First-principles data

orthorhombic PtSiS (Pbca, No. 61)
functional: HSE06
calculated band gap: 1.8 eV

CaPb (P4/mmm)
functional: r2SCAN
shear modulus: 22.2 GPa
Young's modulus: 56.1 GPa
Poisson ratio: 0.26
density: 6.98 g/cm³
hydrostatic bulk modulus: 39.0 GPa
universal anisotropy index: 0.28

CaCd2Cl6 (R3)
functional: r2SCAN+rVV10
energy above hull: 43 meV/atom
cohesive energy: 3.26 eV/atom
density: 3.42 g/cm³

cubic ZrAuGa intermetallic (F4̄3m, No. 216)
functional: r2SCAN
nearest neighbours (Au–Ga): 2.71 Å
nearest neighbours (Zr–Au): 2.71 Å

cubic Sr₂Au₆Si (strontium gold silicide) (Fm3̄m, No. 225)
functional: r2SCAN
volume: 22 Å³/atom

tetragonal Hf₂Co₅ZnB₂ (hafnium cobalt zinc boride) (P4/mbm, No. 127)
functional: r2SCAN
field gradient Vzz (Hf): -12.5 ×10²¹ V/m²
field gradient's asymmetry (Hf): 0.15
quadrupole coupling size (Hf): 1015 MHz
highest NQR line (Hf): 217 MHz
field gradient Vzz (Zn): 1.77 ×10²¹ V/m²
field gradient's asymmetry (Zn): 0.00

tetragonal TiPd₂Zn intermetallic (I4/mmm, No. 139)
functional: r2SCAN
wavelength (dip in reflectance): 440 nm
reflectance (dip in reflectance): 45 %

trigonal KNpVBr₆ (potassium neptunium vanadium bromide) (P3̄1c, No. 163)
functional: r2SCAN+U+rVV10
sizes of spin moments (with spin-orbit coupling, Np): 3.63 μB
sizes of spin moments (with spin-orbit coupling, V): 2.59 μB